Computed values

[SCAN0] tetragonal InNaO4Pb (I-4, No. 82): calculated VBM–CBM gap = 3.38 eV